According to r²SCAN, the (100) surface plane of monoclinic Sn3WO6 [C2/m] has a surface energy γ of 0.17 J/m2.
According to r²SCAN, LaAl3O6 [C2/m] has a computed VBM–CBM gap of 4.96 eV.
At the r2SCAN+U level, monoclinic Sr2V3O9 [Cc] shows a crystal density of 4.23 g cm⁻³ and an energy above the lowest-energy combination of other phases of -6 meV atom⁻¹.
At the r2SCAN+rVV10 level, trigonal InSb2O6 [P-31m] shows a computed VBM–CBM gap of 0.00 eV.
At the Boltzmann equation in r2SCAN+rVV10 level, tetragonal PtAl2Te4 [I4/m] (temperature: 300) (remark: relaxed again to a volume 9% larger than its try's) shows a direction-averaged lattice thermal conductivity κL at room temperature from dispersion-corrected r2SCAN of 7 W/(m K), a smallest principal value of the lattice thermal conductivity tensor at room temperature from the Boltzmann transport equation with r²SCAN of 6.76 W/(m K), a ratio of κL in the most conductive direction to that in the least conductive at room temperature (Boltzmann transport, r²SCAN) of 1.05, an average relative linewidth ⟨Γ/ω⟩ at room temperature from the r2SCAN phonon Boltzmann equation of 0.84 % and a proportion of κL due to wave-like phonon tunnelling at room temperature (Boltzmann equation, r2SCAN) of 0.60 %.
At the r²SCAN level, monoclinic Cu2MgGeO4 [P2/m] (temperature: 300) shows a phonon thermal conductivity along the c axis at room temperature from r2SCAN Boltzmann transport calculations of 35.76 W/(m K).
At the r2SCANh, of the electrons alone, at long wavelengths level, tetragonal LiAlTiO4 [P4_322] shows a Δn of 0.028 and an index of refraction (n) of 1.926.
At the r2SCAN+rVV10 level, tetragonal ZnBe4Te5 [I-4m2] (temperature: 300) shows a lattice thermal conductivity along the most conductive direction at room temperature (BTE, r2SCAN) of 31.51 W/(m K), an isotopically pure average lattice thermal conductivity at room temperature (r2SCAN, BTE) of 31.79 W/(m K), a 4-phonon to total scattering rate ratio for heat-carrying modes (phonon BTE, r2SCAN, 300 K) of 9.3 %, a phonon mean free path at 50% cumulative lattice thermal conductivity at room temperature (BTE, r2SCAN) of 101.2 nm, a lattice thermal conductivity along the a axis at room temperature from the Boltzmann transport equation with r2SCAN of 31.51 W/(m K) and a κL along b at room temperature (r2SCAN, phonon BTE) of 31.51 W/(m K).